amorphous In17Ge15Se68 by r2SCAN+rVV10 (remark: a learned potential made the glass) → harmonic specific heat at 100 K 0.209 kJ/(kg K), harmonic specific heat at 150 K 0.248 kJ/(kg K), harmonic specific heat at 200 K 0.266 kJ/(kg K), harmonic specific heat at 250 K 0.276 kJ/(kg K), harmonic specific heat at 300 K 0.282 kJ/(kg K), harmonic specific heat at 400 K 0.288 kJ/(kg K)
a-S-As (24 at.% As, balance S) by r2SCAN+rVV10 (remark: a learned potential made the glass) → harmonic specific heat at 100 K 0.319 kJ/(kg K), harmonic specific heat at 150 K 0.409 kJ/(kg K), harmonic specific heat at 200 K 0.466 kJ/(kg K), harmonic specific heat at 250 K 0.501 kJ/(kg K), harmonic specific heat at 300 K 0.524 kJ/(kg K), harmonic specific heat at 400 K 0.550 kJ/(kg K)
a-Se-Ga (16 at.% Ga, balance Se) by r2SCAN+rVV10 (remark: a learned potential made the glass) → harmonic specific heat at 100 K 0.228 kJ/(kg K), harmonic specific heat at 150 K 0.269 kJ/(kg K), harmonic specific heat at 200 K 0.289 kJ/(kg K), harmonic specific heat at 250 K 0.300 kJ/(kg K), harmonic specific heat at 300 K 0.306 kJ/(kg K), harmonic specific heat at 400 K 0.313 kJ/(kg K)
a-Si23.6Al6.1B5.7Sr5.3O38N21.4 by r2SCAN+rVV10 (remark: a learned potential made the glass) → harmonic specific heat at 500 K 0.867 kJ/(kg K), harmonic specific heat at 600 K 0.925 kJ/(kg K)
a-As-Ge-Te-S (21 at.% Ge, 20 at.% Te and 10 at.% S, balance As) by r2SCAN+rVV10 (remark: a learned potential made the glass) → harmonic specific heat at 100 K 0.208 kJ/(kg K), harmonic specific heat at 150 K 0.252 kJ/(kg K), harmonic specific heat at 200 K 0.274 kJ/(kg K), harmonic specific heat at 250 K 0.285 kJ/(kg K), harmonic specific heat at 300 K 0.292 kJ/(kg K), harmonic specific heat at 400 K 0.299 kJ/(kg K)
a-Se-As-Sb-Te (29 at.% As, 22 at.% Sb and 19 at.% Te, balance Se) by r2SCAN+rVV10 (remark: a learned potential made the glass) → harmonic specific heat at 100 K 0.196 kJ/(kg K), harmonic specific heat at 150 K 0.226 kJ/(kg K), harmonic specific heat at 200 K 0.239 kJ/(kg K), harmonic specific heat at 250 K 0.245 kJ/(kg K), harmonic specific heat at 300 K 0.249 kJ/(kg K), harmonic specific heat at 400 K 0.253 kJ/(kg K)
a-Si-B-Zr-O (cation ratio Si:B:Zr = 77:12:11) by r2SCAN+rVV10 (remark: a learned potential made the glass) → harmonic specific heat at 100 K 0.256 kJ/(kg K), harmonic specific heat at 150 K 0.393 kJ/(kg K), harmonic specific heat at 200 K 0.508 kJ/(kg K), harmonic specific heat at 250 K 0.604 kJ/(kg K), harmonic specific heat at 300 K 0.685 kJ/(kg K), harmonic specific heat at 400 K 0.810 kJ/(kg K)
amorphous Ta60Si20N20 by r²SCAN (remark: a learned potential made the glass; some cells are partly ordered) → harmonic specific heat at 100 K 0.108 kJ/(kg K), harmonic specific heat at 150 K 0.140 kJ/(kg K), harmonic specific heat at 200 K 0.160 kJ/(kg K), harmonic specific heat at 250 K 0.174 kJ/(kg K), harmonic specific heat at 300 K 0.184 kJ/(kg K), harmonic specific heat at 400 K 0.195 kJ/(kg K)
a-As-Te-Ge-Se (28 at.% Te, 18 at.% Ge and 15 at.% Se, balance As) by r2SCAN+rVV10 (remark: a learned potential made the glass) → harmonic specific heat at 500 K 0.273 kJ/(kg K), harmonic specific heat at 600 K 0.274 kJ/(kg K)
a-Al-La-Si-Zr-O (cation ratio Al:La:Si:Zr = 32:31:25:12) by r2SCAN+rVV10 (remark: a learned potential made the glass) → harmonic specific heat at 100 K 0.197 kJ/(kg K), harmonic specific heat at 150 K 0.296 kJ/(kg K), harmonic specific heat at 200 K 0.375 kJ/(kg K), harmonic specific heat at 250 K 0.437 kJ/(kg K), harmonic specific heat at 300 K 0.485 kJ/(kg K), harmonic specific heat at 400 K 0.552 kJ/(kg K)
amorphous Si50B39Ge11 oxide by r2SCAN+rVV10 (remark: a learned potential made the glass; the cells have voids) → harmonic specific heat at 500 K 0.962 kJ/(kg K), harmonic specific heat at 600 K 1.03 kJ/(kg K)
a-Si34.4Al1.8O48.5N15.3 by r2SCAN+rVV10 (remark: a learned potential made the glass) → harmonic specific heat at 100 K 0.229 kJ/(kg K), harmonic specific heat at 150 K 0.382 kJ/(kg K), harmonic specific heat at 200 K 0.514 kJ/(kg K), harmonic specific heat at 250 K 0.627 kJ/(kg K), harmonic specific heat at 300 K 0.722 kJ/(kg K), harmonic specific heat at 400 K 0.869 kJ/(kg K)
a-Si0.375C0.513N0.113:H (20 at.% H, 2.098 g/cm3) by r2SCAN+rVV10 (remark: a learned potential made the glass) → harmonic specific heat at 100 K 0.211 kJ/(kg K), harmonic specific heat at 150 K 0.387 kJ/(kg K), harmonic specific heat at 200 K 0.554 kJ/(kg K), harmonic specific heat at 250 K 0.704 kJ/(kg K), harmonic specific heat at 300 K 0.834 kJ/(kg K), harmonic specific heat at 400 K 1.03 kJ/(kg K)
a-Al-Na-Si-O (cation ratio Al:Na:Si = 64:26:10) by r2SCAN+rVV10 (remark: a learned potential made the glass) → harmonic specific heat at 100 K 0.303 kJ/(kg K), harmonic specific heat at 150 K 0.476 kJ/(kg K), harmonic specific heat at 200 K 0.618 kJ/(kg K), harmonic specific heat at 250 K 0.732 kJ/(kg K), harmonic specific heat at 300 K 0.823 kJ/(kg K), harmonic specific heat at 400 K 0.950 kJ/(kg K)
amorphous Fe-B-Nb alloy (25 at.% B and 15 at.% Nb, balance Fe) by r²SCAN (remark: a learned potential made the glass) → harmonic specific heat at 100 K 0.211 kJ/(kg K), harmonic specific heat at 150 K 0.301 kJ/(kg K), harmonic specific heat at 200 K 0.357 kJ/(kg K), harmonic specific heat at 250 K 0.394 kJ/(kg K), harmonic specific heat at 300 K 0.418 kJ/(kg K), harmonic specific heat at 400 K 0.448 kJ/(kg K)
a-Se-As-Ge (37 at.% As and 24 at.% Ge, balance Se) by r2SCAN+rVV10 (remark: a learned potential made the glass) → harmonic specific heat at 500 K 0.322 kJ/(kg K), harmonic specific heat at 600 K 0.324 kJ/(kg K)
a-C-H-Si-O (23 at.% H, 9 at.% Si and 8 at.% O, balance C, 2.259 g/cm3) by r2SCAN+rVV10 (remark: a learned potential made the glass) → harmonic specific heat at 500 K 1.31 kJ/(kg K), harmonic specific heat at 600 K 1.47 kJ/(kg K)
amorphous Mo-W alloy (21 at.% W, balance Mo) by r²SCAN (remark: a learned potential made the glass; some cells are partly ordered) → harmonic specific heat at 500 K 0.214 kJ/(kg K), harmonic specific heat at 600 K 0.215 kJ/(kg K)
a-Ta-Ti-O (cation ratio Ta:Ti = 75:25) by r2SCAN+rVV10 (remark: a learned potential made the glass) → harmonic specific heat at 100 K 0.140 kJ/(kg K), harmonic specific heat at 150 K 0.209 kJ/(kg K), harmonic specific heat at 200 K 0.263 kJ/(kg K), harmonic specific heat at 250 K 0.303 kJ/(kg K), harmonic specific heat at 300 K 0.334 kJ/(kg K), harmonic specific heat at 400 K 0.374 kJ/(kg K)
amorphous Fe-Ni-B alloy (34 at.% Ni and 15 at.% B, balance Fe) by r²SCAN (remark: a learned potential made the glass) → harmonic specific heat at 500 K 0.473 kJ/(kg K), harmonic specific heat at 600 K 0.480 kJ/(kg K)
a-S-Se-Ge (36 at.% Se and 8 at.% Ge, balance S) by r2SCAN+rVV10 (remark: a learned potential made the glass) → harmonic specific heat at 100 K 0.280 kJ/(kg K), harmonic specific heat at 150 K 0.348 kJ/(kg K), harmonic specific heat at 200 K 0.390 kJ/(kg K), harmonic specific heat at 250 K 0.416 kJ/(kg K), harmonic specific heat at 300 K 0.432 kJ/(kg K), harmonic specific heat at 400 K 0.451 kJ/(kg K)
a-Hf-Si-Y-O (cation ratio Hf:Si:Y = 59:29:12) by r2SCAN+rVV10 (remark: a learned potential made the glass) → harmonic specific heat at 500 K 0.407 kJ/(kg K), harmonic specific heat at 600 K 0.424 kJ/(kg K)
a-SiB0.754 (2.171 g/cm3) by r2SCAN+rVV10 (remark: a learned potential made the glass) → harmonic specific heat at 100 K 0.289 kJ/(kg K), harmonic specific heat at 150 K 0.487 kJ/(kg K), harmonic specific heat at 200 K 0.645 kJ/(kg K), harmonic specific heat at 250 K 0.765 kJ/(kg K), harmonic specific heat at 300 K 0.855 kJ/(kg K), harmonic specific heat at 400 K 0.974 kJ/(kg K)
a-Hf-Al-Si-O (cation ratio Hf:Al:Si = 74:19:7) by r2SCAN+rVV10 (remark: a learned potential made the glass) → harmonic specific heat at 500 K 0.373 kJ/(kg K), harmonic specific heat at 600 K 0.388 kJ/(kg K)